Computed values

With HSE, we obtain for YHSe [P63/mmc] a theoretical Eg of 2.73 eV. Calculations on CaSe (100) [Fm-3m] on top of RuSb2 (101) [Pnnm] with r²SCAN+rVV10 with HSE06 band edges yield a valence band offset ΔEv (positive if lower in RuSb2) of -1.51 eV and a conduction band offset ΔEc (positive if lower in RuSb2) of 0.813 eV. With r²SCAN+rVV10, we obtain for ZnS (110) [F-43m] on a HfO2 (010) [Pbca] substrate a work of separation of 1.31 J/m², a shortest distance across the interface of 1.94 Å and an interfacial dipole of 0.317 eV. With r²SCAN, we obtain for BeGeN2 [P41212] a ρ_calc of 4.72 g/cm3, a ΔE vs. competing phases of 49 meV atom⁻¹ and an E_coh of 5.01 eV per atom. With r²SCAN+rVV10, we obtain for BeO (10-10) [P63mc] on a ZnCr2O4 (100) [Fd-3m] substrate a work of separation of 1.57 J/m², a shortest distance across the interface of 1.60 Å and an interfacial dipole of 0.407 eV. Calculations on Fm-3m SrF2(111) on R-3m LaSb5O12(10-11), fit 2 with r²SCAN+rVV10 yield a work of separation of 0.315 J/m², a shortest distance across the interface of 2.32 Å and an interfacial dipole of -0.194 eV. With HSE06 + spin-orbit coupling, we obtain for the ZnTe0.5S0.5/Al0.375In0.625P interface (substrate: In0.95Ga0.05P(110)) a valence band offset ΔEv (positive if lower in Al0.375In0.625P) of 0.161 eV, a theoretical Eg(ZnS0.5Te0.5) of 1.83 eV and a theoretical Eg(In0.625Al0.375P) of 1.85 eV. With GGA-PBEsol, we obtain for VW2Co [P4/mmm] a cell volume per atom of 13.6 A^3/atom.